Computed values

compound  symmetry  system  theory  result
nickel monoaluminide  Pm-3m, cubic  randomly distributed Zn_Al substitutional defects, 25.0 defects per 100 lattice sites, i.e. 50% of the Al sublattice  DFT-PBEsol  minimum interatomic distance r_min for Al-Al pairs 2.84 Å; minimum Al–Zn nearest-neighbor distance 2.83 Å; minimum Al–Ni nearest-neighbor distance 2.44 Å; minimum interatomic distance r_min for Zn-Zn pairs 2.82 Å; minimum Zn–Ni nearest-neighbor distance 2.46 Å; minimum interatomic distance r_min for Ni-Ni pairs 2.76 Å
Zr3Al  Pm-3m, cubic  vacancies created by randomly removing Zr atoms, 5.8 defects per 100 lattice sites, i.e. 8% of the Zr sublattice  DFT-PBEsol  minimum interatomic distance r_min for Al-Al pairs 4.00 Å; minimum Al–Zr nearest-neighbor distance 2.80 Å; minimum interatomic distance r_min for Zr-Zr pairs 2.90 Å